{"formula": "ruthenium (Ru)", "sg": "No. 194", "case": "N interstitial at the (10-12) coherent twin boundary", "xc": "r2SCAN", "remark": "not checked against measurements", "ΔE_seg, most favourable site in the fault, negative values favouring segregation [eV]": -1.095}
{"formula": "zinc oxide (ZnO)", "sg": "No. 186", "case": "Sc_Zn at the (10-10) IDB* inversion domain boundary, charge +1", "xc": "HSE06 on r2SCAN geometries", "remark": "not checked against measurements", "ΔE_seg (site adjacent to the fault plane, nearest position, negative = segregation favored) [eV]": 0.011, "E_seg at the most stable site near the fault, negative for binding [eV]": -0.063}
{"formula": "indium nitride (InN)", "sg": "No. 186", "case": "Al_In at the (10-10) IDB* inversion domain boundary, charge 0", "xc": "PBEsol on r2SCAN geometries", "remark": "not checked against measurements", "ΔE_seg (site adjacent to the fault plane, nearest position, negative = segregation favored) [eV]": -0.033, "E_seg at the most stable site near the fault, negative for binding [eV]": -0.105}
{"formula": "gallium nitride (GaN)", "sg": "No. 186", "case": "Bi substituting for N at a prismatic stacking fault (PSF) on (11-20), with a shift of 1/2[1-101], charge 0", "xc": "PBEsol on r2SCAN geometries", "remark": "not checked against measurements", "ΔE_seg (site adjacent to the fault plane, nearest position, negative = segregation favored) [eV]": -1.339}
{"formula": "carbon (C)", "sg": "No. 227", "case": "Se_C at the (111) CTB, charge 0", "xc": "HSE06 on r2SCAN geometries", "remark": "not checked against measurements; a lower structure may be missing", "ΔE_seg (site adjacent to the fault plane, nearest position, negative = segregation favored) [eV]": -0.429}
{"formula": "molybdenum disilicide (MoSi2)", "sg": "No. 139", "case": "substitutional Sc on the Mo site at a stacking fault on the (110) plane, with a shift of 1/4[1-11]", "xc": "RPBE on r2SCAN geometries", "remark": "not checked against measurements", "ΔE_seg (site adjacent to the fault plane, nearest position, negative = segregation favored) [eV]": -0.423}
{"formula": "TaSi2", "sg": "P6222", "case": "V on Ta's site at the stacking fault on (0001), with a shift of 1/6[2-1-10]", "xc": "r2SCAN", "remark": "not checked against measurements", "ΔE_seg (site adjacent to the fault plane, nearest position, negative = segregation favored) [eV]": 0.179, "E_seg at the most stable site near the fault, negative for binding [eV]": 0.031, "change in fault energy per 1% of sites, estimated for a dilute random solid solution [mJ/m²]": 0.1}
{"formula": "silicon carbide (SiC)", "sg": "No. 186", "case": "one O atom replacing one Si atom at the (0001)-plane stacking fault SF(4,1), 4H polytype, Zhdanov numbers counted towards the Si face, charge 0", "xc": "HSE06 on r2SCAN geometries (VASP)", "remark": "not checked against measurements", "segregation energy E_seg from a hexagonal site in the bulk to the site nearest the stacking-fault plane (negative values indicate attraction) [eV]": 0.004, "minimum segregation energy near the stacking fault (bulk h-site reference, negative for binding) [eV]": -0.012}